Within r²SCAN, La2CoPd3As4 [P-4m2] is found to have a bulk elastic modulus of 113 GPa.
Ti3Sb [Pm-3n] was studied in r²SCAN, where its bulk elastic modulus equals 120 GPa.
TaNb2Te6 [Cm] was studied in r2SCAN+rVV10, where its bulk elastic modulus equals 41 GPa.
Within r2SCAN+U+rVV10, RbMoCl6 [Cm] is found to have a bulk elastic modulus of 13 GPa.